First-principles data

compound; system; theory; remark; initial-state O 1s binding-energy shift (relative to its element's mean in the defect-free film) [eV]; initial-state O 1s binding-energy shift (relative to the same atom without the defect) [eV]
amorphous multicomponent oxide with In, Ga and Zn cations in a mole ratio of 1:1:2; "O atom (bonded to 1 In, 1 Ga and 2 Zn; 2.64 Å from the defect) at an O vacancy holding one H (charge -1; as H on metal; the missing O was bonded to 2 In and 2 Zn; nearest metals Zn at 1.7 Å, Zn at 2.0 Å, In at 2.1 Å, In at 2.1 Å and In at 3.1 Å)"; r²SCAN; "not checked against measurements; a learned potential made the glass; it may ionize in a larger cell; metals trap two of the electrons, and in HSE06 such forms are almost never as stable as charge +1; without the cell's charged background, about 0.2 eV higher per unit of positive charge; with the core hole its sign may differ"; 0.50; 0.14